First-principles data

Formula  Functional  Remark  Result
one Cl atom on free-standing monolayer h-BN with a four-vacancy pore of one removed N and its three neighbours, its 6 rim atoms exchanged for O  r²SCAN+rVV10  r2SCAN+rVV10 missed the one such barrier measured  transition-state energy for permeation relative to the free atom 0.84 eV; energy of the penetration transition state referenced to ½ Cl2 2.13 eV; saddle-point energy for passage through the sheet, relative to the pristine-sheet adatom 1.47 eV
one Nb atom on suspended single-layer 1T-PtSe2 with a closest-spaced pair of V_Se, one per face  HSE06+rVV10 on r²SCAN+rVV10 geometries  the same calculation in r2SCAN+rVV10 missed its lab check; may not be converged  transition-state energy for penetration relative to the free atom -5.92 eV
one Ca atom on suspended single-layer 1T-HfSe2 with a closest-spaced pair of V_Se, one per face  rev-vdW-DF2 on r²SCAN+rVV10 geometries  the same calculation in r2SCAN+rVV10 missed its lab check; may not be converged; the empty opening is metastable  transition-state energy for penetration relative to the free atom -1.50 eV; ΔE_TS for passing through the sheet (ref. adatom on pristine sheet) 1.73 eV
one S atom on free-standing monolayer 1H-MoS2 with O in place of one S of the upper face  RPBE-D3(0) on r²SCAN+rVV10 geometries  r2SCAN+rVV10 missed the one such barrier measured; bonds of the sheet break open; the guest pulls one of the sheet's atoms from its place; changing places with one of the sheet's atoms may be far easier; partly strain, at r2SCAN+rVV10's lattice constant  transition-state energy for permeation relative to the free atom 3.07 eV; saddle-point energy for passage through the sheet, relative to the pristine-sheet adatom 5.11 eV